Si(111), with one H on each top Si atom, etch step (*Si)SiHF2 + H2O(g) → *SiH + SiHF2(OH)(g) (H2O breaking the last Si-Si back bond), 1.15 nm² cell; rev-vdW-DF2//r2SCAN+rVV10 (remark: not checked against measurements); adsorption energy of the pre-reaction complex (negative if exothermic): -0.21 eV; E(separated products) − E(separated reactants): -0.88 eV; reaction energy ΔE_r (free reactants to adsorbed products, desorption excluded): -1.03 eV; energy required to desorb the volatile reaction product: 0.16 eV
hydroxylated low-quartz SiO₂(0001) with 9.7 geminal Si-OH per nm², etch step (*O)2Si(OH)2 + HF(g) → (*O)SiF(OH)2 + *OH (HF breaking the Si-O back bond, with a neighbouring group of the surface as the proton's relay), 1.44 nm² cell; rev-vdW-DF2//r2SCAN+rVV10 (remark: not checked against measurements); adsorption energy of the unreacted molecule (negative = exothermic): -0.55 eV; energy of reaction, separated reactants to product: 0.59 eV; reaction energy relative to the separated reactants, at the most favorable site found: -0.15 eV
Si₀.₅Ge₀.₅(100) with each Si–Ge dimer capped by OH at Si and H at Ge, alternating sides along the row, etch step (*Ge)2(*GeH)Si(OH) + HCl(g) → (*Ge)2(*GeH)SiCl + H2O(g) (HCl replacing OH), at the Si that starts bonded to O at 1.66, Ge at 2.39, Ge at 2.39 and Ge at 2.46 Å, whose 1.66 Å bond breaks, 1.22 nm² cell; HSE06-D3(BJ)//r2SCAN+rVV10 with a ωB97M-V cluster correction (remark: not checked against measurements; one random arrangement of the alloy); adsorption energy of the pre-reaction complex (negative if exothermic): -0.41 eV; E(separated products) − E(separated reactants): -0.23 eV; reaction energy ΔE_r (free reactants to adsorbed products, desorption excluded): -0.63 eV; energy required to desorb the volatile reaction product: 0.41 eV
clean Ge(111)-2×2 adatom surface, reaction SiH4(g) → SiH3* + H* (dissociative adsorption; SiH3 goes to the Ge rest atom and H to the Ge adatom) at an adatom and the nearest rest atom (bare Ge and bare Ge), 1.66 nm² cell; RPBE//r2SCAN+rVV10 (remark: not checked against measurements); precursor-state adsorption energy before reaction (negative = bound): 0.14 eV; product energy referenced to the separated reactants: -0.23 eV